Within r2SCAN+rVV10, tetragonal Zn2CuCoSb2 (I-42d, no. 122) is found to have an E_form of -0.03 eV/atom.
The (112) surface of CoNi2Al3Si4 (I4/mmm) (no spin) was studied in r2SCAN meta-GGA, where its E_surf equals 1.54 J m-2.
Within r2SCAN meta-GGA, rhombohedral Zr9Pb4N6 (R-3m, no. 166) is found to have an E_form of -1.28 eV/atom.
Within r2SCAN meta-GGA, La4Pt9Ga24 (C2/m) is found to have a V/N of 17.8 Å³/atom.